formula, system, functional, remark, result
(110)-oriented Si with H surface termination, "band of the bend of SiH bonded to Ge and two Si (2 modes per cell) at the reacting site before the step H* + H* → H2(g) (at two bonded surface atoms (Ge-H and Ge-H)), slab model with a cell area of 1.3 nm²", rev-vdW-DF2, -, harmonic band position averaged over modes with intensities as weights 607 1/cm
"hydroxylated α-cristobalite SiO2(101) (single silanols, 4.9 OH/nm²)", "band of the O-H stretch of OH bonded to Hf (one mode per cell) at the reacting site after the step Hf-O-H* + HfCl4 → Hf-O-HfCl3* + HCl (earlier: HfCl4 binds at O-H and loses Cl as HCl, then H2O replaces the grafted group's Cl with OH, releasing HCl (three times)), slab model with a cell area of 1.6 nm²", rev-vdW-DF2, such values missed their lab check in r2SCAN+rVV10; the product may have lower forms, wave number (harmonic) 3736 1/cm